DFT results

Formula	Space group	Functional	B0 [GPa]
rhombohedral Pt2 Rh1 Zn1	R3̄m	DFT (PBEsol)	243